We ran r²SCAN on a neutral Cl monovacancy in PtK2Cl4 (space group P4/mmm, no. 123) (28-atom supercell, referenced to the pure elements) and found that its energy of formation is 3.07 eV.
When the Al4GeO8(001) surface (space group C2/m, no. 12) (t_film = 15.2 Å) is calculated with rigid-ion Morse (force field), the surface energy per unit area is 2.41 J m-2.